r2SCAN+rVV10 predicts that the ligand transfer Cl* + CF3COOH → CF3COO* + HCl, which hands CF3COO to a top Hf atom (originally bonded to 4 O and 3 Cl) on Cl-terminated (-111) surface of monoclinic HfO2 with 9.2 Cl atoms per nm² (cell area 1.31 nm²) (remark: a far lower form of the product probably exists; includes the strain of a crowded layer; the product has a lower form) has a length of the newly formed O-Hf bond in the product of 2.28 Å.